Simulation summary

Task: estimate the HISS result for a-SiO2/a-InGaZnO4 interface with a nearby oxygen vacancy (0.1 Å into the amorphous SiO2 from interface 2, total charge +2, reaction: H in the O vacancy + H on a nearby anion → the vacancy + H2) (remark: one path at one site in one model; the end was held apart, and is no minimum; not checked against measurements).
Answer: energy difference between final and initial states, E_f − E_i 2.10 eV